Simulation summary

When electron transport in Ca2Ti3O8 (C2/m, #12) is calculated with HSE06 + SOC, the thermoelectric power (TEP) at 900 K with doping of 1e+18 per cubic centimetre is -792 μV K⁻¹, the thermoelectric power (TEP) at 900 K with doping of 1e+19 per cubic centimetre is -594 μV K⁻¹, the thermoelectric power (TEP) at 900 K with doping of 1e+20 per cubic centimetre is -396 μV K⁻¹ and the thermoelectric power (TEP) at 900 K with doping of 1e+21 per cubic centimetre is -205 μV K⁻¹.

We ran r2SCAN + SOC on electron transport in BaIn2O4 (Pnma, #62) and found that its thermoelectric power (TEP) at 900 K with doping of 1e+18 per cubic centimetre is -476 μV K⁻¹, its thermoelectric power (TEP) at 900 K with doping of 1e+19 per cubic centimetre is -282 μV K⁻¹ and its thermoelectric power (TEP) at 900 K with doping of 1e+20 per cubic centimetre is -116 μV K⁻¹.

We ran r2SCAN + SOC on valence-band holes in SnI2 (C2/m, #12) and found that its thermoelectric power (TEP) at 900 K with doping of 1e+18 per cubic centimetre is 684 μV K⁻¹, its thermoelectric power (TEP) at 900 K with doping of 1e+19 per cubic centimetre is 486 μV K⁻¹, its thermoelectric power (TEP) at 900 K with doping of 1e+20 per cubic centimetre is 291 μV K⁻¹ and its thermoelectric power (TEP) at 900 K with doping of 1e+21 per cubic centimetre is 106 μV K⁻¹.

We ran HSE06 + SOC on electron transport in Y2ZnO4 (C2/m, #12) and found that its thermoelectric power (TEP) at 900 K with doping of 1e+18 per cubic centimetre is -560 μV K⁻¹, its thermoelectric power (TEP) at 900 K with doping of 1e+19 per cubic centimetre is -363 μV K⁻¹ and its thermoelectric power (TEP) at 900 K with doping of 1e+20 per cubic centimetre is -177 μV K⁻¹.

We ran r2SCAN + SOC on electron transport in HgBeS2 (I-42d, #122) and found that its thermoelectric power (TEP) at 900 K with doping of 1e+18 per cubic centimetre is -470 μV K⁻¹, its thermoelectric power (TEP) at 900 K with doping of 1e+19 per cubic centimetre is -277 μV K⁻¹ and its thermoelectric power (TEP) at 900 K with doping of 1e+20 per cubic centimetre is -117 μV K⁻¹.

We ran r2SCAN + SOC on electron transport in cubic double perovskite Sr2ZnMoO6 and found that its thermoelectric power (TEP) at 900 K with doping of 1e+18 per cubic centimetre is -816 μV K⁻¹, its thermoelectric power (TEP) at 900 K with doping of 1e+19 per cubic centimetre is -618 μV K⁻¹, its thermoelectric power (TEP) at 900 K with doping of 1e+20 per cubic centimetre is -420 μV K⁻¹ and its thermoelectric power (TEP) at 900 K with doping of 1e+21 per cubic centimetre is -224 μV K⁻¹.

We ran HSE06 + SOC on holes in Ba2Ti3O8 (C2/m) and found that its thermoelectric power (TEP) at 900 K with doping of 1e+18 per cubic centimetre is 828 μV K⁻¹, its thermoelectric power (TEP) at 900 K with doping of 1e+19 per cubic centimetre is 629 μV K⁻¹, its thermoelectric power (TEP) at 900 K with doping of 1e+20 per cubic centimetre is 431 μV K⁻¹ and its thermoelectric power (TEP) at 900 K with doping of 1e+21 per cubic centimetre is 238 μV K⁻¹.

When electron transport in C6H10CdCl4N2 (P21/c, #14) is calculated with r2SCAN + SOC, the thermoelectric power (TEP) at 900 K with doping of 1e+18 per cubic centimetre is -656 μV K⁻¹, the thermoelectric power (TEP) at 900 K with doping of 1e+19 per cubic centimetre is -458 μV K⁻¹, the thermoelectric power (TEP) at 900 K with doping of 1e+20 per cubic centimetre is -262 μV K⁻¹ and the thermoelectric power (TEP) at 900 K with doping of 1e+21 per cubic centimetre is -85 μV K⁻¹.

When valence-band holes in BiTeSe3 (P21/m, #11) is calculated with HSE06 + SOC, the thermoelectric power (TEP) at 900 K with doping of 1e+18 per cubic centimetre is -3 μV K⁻¹, the thermoelectric power (TEP) at 900 K with doping of 1e+19 per cubic centimetre is -3 μV K⁻¹, the thermoelectric power (TEP) at 900 K with doping of 1e+20 per cubic centimetre is -3 μV K⁻¹ and the thermoelectric power (TEP) at 900 K with doping of 1e+21 per cubic centimetre is -5 μV K⁻¹.

When valence-band holes in BaLa2O4 (Fd-3m, #227) is calculated with r2SCAN + SOC, the thermoelectric power (TEP) at 900 K with doping of 1e+18 per cubic centimetre is 838 μV K⁻¹, the thermoelectric power (TEP) at 900 K with doping of 1e+19 per cubic centimetre is 640 μV K⁻¹, the thermoelectric power (TEP) at 900 K with doping of 1e+20 per cubic centimetre is 442 μV K⁻¹ and the thermoelectric power (TEP) at 900 K with doping of 1e+21 per cubic centimetre is 245 μV K⁻¹.

We ran r2SCAN + SOC on valence-band holes in VOF3 (P21/c, #14) (remark: The holes are so heavy that they may hop rather than move in bands, which the calculation assumes) and found that its thermoelectric power (TEP) at 900 K with doping of 1e+18 per cubic centimetre is 902 μV K⁻¹, its thermoelectric power (TEP) at 900 K with doping of 1e+19 per cubic centimetre is 704 μV K⁻¹, its thermoelectric power (TEP) at 900 K with doping of 1e+20 per cubic centimetre is 505 μV K⁻¹ and its thermoelectric power (TEP) at 900 K with doping of 1e+21 per cubic centimetre is 307 μV K⁻¹.

We ran HSE06 + SOC on valence-band holes in BaPtSi (P213, #198) and found that its thermoelectric power (TEP) at 900 K with doping of 1e+18 per cubic centimetre is 16 μV K⁻¹, its thermoelectric power (TEP) at 900 K with doping of 1e+19 per cubic centimetre is 16 μV K⁻¹, its thermoelectric power (TEP) at 900 K with doping of 1e+20 per cubic centimetre is 17 μV K⁻¹ and its thermoelectric power (TEP) at 900 K with doping of 1e+21 per cubic centimetre is 19 μV K⁻¹.

We ran r2SCAN + SOC on valence-band holes in LiTaO3 (Cmcm, #63) and found that its thermoelectric power (TEP) at 900 K with doping of 1e+18 per cubic centimetre is 836 μV K⁻¹, its thermoelectric power (TEP) at 900 K with doping of 1e+19 per cubic centimetre is 638 μV K⁻¹, its thermoelectric power (TEP) at 900 K with doping of 1e+20 per cubic centimetre is 440 μV K⁻¹ and its thermoelectric power (TEP) at 900 K with doping of 1e+21 per cubic centimetre is 250 μV K⁻¹.

When electron transport in AgBiP2S6 (P-1, #2) is calculated with HSE06 + SOC, the thermoelectric power (TEP) at 900 K with doping of 1e+18 per cubic centimetre is -583 μV K⁻¹, the thermoelectric power (TEP) at 900 K with doping of 1e+19 per cubic centimetre is -386 μV K⁻¹, the thermoelectric power (TEP) at 900 K with doping of 1e+20 per cubic centimetre is -199 μV K⁻¹ and the thermoelectric power (TEP) at 900 K with doping of 1e+21 per cubic centimetre is -51 μV K⁻¹.

When valence-band holes in MgSnF6 (R-3, #148) is calculated with HSE06 + SOC (remark: The holes are so heavy that they may hop rather than move in bands, which the calculation assumes), the thermoelectric power (TEP) at 900 K with doping of 1e+18 per cubic centimetre is 938 μV K⁻¹, the thermoelectric power (TEP) at 900 K with doping of 1e+19 per cubic centimetre is 740 μV K⁻¹, the thermoelectric power (TEP) at 900 K with doping of 1e+20 per cubic centimetre is 541 μV K⁻¹ and the thermoelectric power (TEP) at 900 K with doping of 1e+21 per cubic centimetre is 343 μV K⁻¹.

When valence-band holes in Pt(SO4)2 (C2/m, #12) is calculated with r2SCAN + SOC (remark: The holes are so heavy that they may hop rather than move in bands, which the calculation assumes), the thermoelectric power (TEP) at 900 K with doping of 1e+18 per cubic centimetre is 816 μV K⁻¹, the thermoelectric power (TEP) at 900 K with doping of 1e+19 per cubic centimetre is 618 μV K⁻¹, the thermoelectric power (TEP) at 900 K with doping of 1e+20 per cubic centimetre is 419 μV K⁻¹ and the thermoelectric power (TEP) at 900 K with doping of 1e+21 per cubic centimetre is 216 μV K⁻¹.

When valence-band holes in BaSrMgP2 (Cmc21, #36) is calculated with HSE06 + SOC, the thermoelectric power (TEP) at 900 K with doping of 1e+18 per cubic centimetre is 689 μV K⁻¹, the thermoelectric power (TEP) at 900 K with doping of 1e+19 per cubic centimetre is 491 μV K⁻¹, the thermoelectric power (TEP) at 900 K with doping of 1e+20 per cubic centimetre is 298 μV K⁻¹ and the thermoelectric power (TEP) at 900 K with doping of 1e+21 per cubic centimetre is 126 μV K⁻¹.

When valence-band holes in MgB7 (Imma, #74) is calculated with HSE06 + SOC, the thermoelectric power (TEP) at 900 K with doping of 1e+18 per cubic centimetre is 750 μV K⁻¹, the thermoelectric power (TEP) at 900 K with doping of 1e+19 per cubic centimetre is 552 μV K⁻¹, the thermoelectric power (TEP) at 900 K with doping of 1e+20 per cubic centimetre is 354 μV K⁻¹ and the thermoelectric power (TEP) at 900 K with doping of 1e+21 per cubic centimetre is 164 μV K⁻¹.

When electron transport in CsBaPS4 (Pnma, #62) is calculated with HSE06 + SOC, the thermoelectric power (TEP) at 900 K with doping of 1e+18 per cubic centimetre is -586 μV K⁻¹, the thermoelectric power (TEP) at 900 K with doping of 1e+19 per cubic centimetre is -389 μV K⁻¹, the thermoelectric power (TEP) at 900 K with doping of 1e+20 per cubic centimetre is -200 μV K⁻¹ and the thermoelectric power (TEP) at 900 K with doping of 1e+21 per cubic centimetre is -70 μV K⁻¹.

We ran DFT-HSE06 on electron transport in huntite-type TmAl3(BO3)4 and found that its thermoelectric power (TEP) at 900 K with doping of 1e+18 per cubic centimetre is -768 μV K⁻¹, its thermoelectric power (TEP) at 900 K with doping of 1e+19 per cubic centimetre is -570 μV K⁻¹, its thermoelectric power (TEP) at 900 K with doping of 1e+20 per cubic centimetre is -371 μV K⁻¹ and its thermoelectric power (TEP) at 900 K with doping of 1e+21 per cubic centimetre is -172 μV K⁻¹.

When electron transport in ordered Mg0.6Hg0.4Se (I-4m2, #119) is calculated with HSE06 + SOC, the thermoelectric power (TEP) at 900 K with doping of 1e+18 per cubic centimetre is -409 μV K⁻¹, the thermoelectric power (TEP) at 900 K with doping of 1e+19 per cubic centimetre is -220 μV K⁻¹ and the thermoelectric power (TEP) at 900 K with doping of 1e+20 per cubic centimetre is -77 μV K⁻¹.

When electron transport in ordered In0.75Al0.25As (P-43m, #215) is calculated with r2SCAN + SOC (remark: The undoped crystal's own electrons and holes change the coefficient by 10 μV/K or more up to 10¹⁸ per cm³ at 900 K, and the second set's often at heavier doping and lower temperature too. Those values hang on the gap, and on giving electrons and holes the same relaxation time. r2SCAN usually makes a gap too narrow. HSE06 gives these bands a gap of 0.93 eV), the thermoelectric power (TEP) at 900 K with doping of 1e+18 per cubic centimetre is -276 μV K⁻¹ and the thermoelectric power (TEP) at 900 K with doping of 1e+19 per cubic centimetre is -128 μV K⁻¹.

When electrons in BaZr2O5 (C2/m) is calculated with HSE06 + SOC, the thermoelectric power (TEP) at 900 K with doping of 1e+18 per cubic centimetre is -653 μV K⁻¹, the thermoelectric power (TEP) at 900 K with doping of 1e+19 per cubic centimetre is -455 μV K⁻¹, the thermoelectric power (TEP) at 900 K with doping of 1e+20 per cubic centimetre is -260 μV K⁻¹ and the thermoelectric power (TEP) at 900 K with doping of 1e+21 per cubic centimetre is -93 μV K⁻¹.

When electron transport in chopinite Mg3(PO4)2 is calculated with HSE06 + SOC, the thermoelectric power (TEP) at 900 K with doping of 1e+18 per cubic centimetre is -540 μV K⁻¹, the thermoelectric power (TEP) at 900 K with doping of 1e+19 per cubic centimetre is -343 μV K⁻¹ and the thermoelectric power (TEP) at 900 K with doping of 1e+20 per cubic centimetre is -161 μV K⁻¹.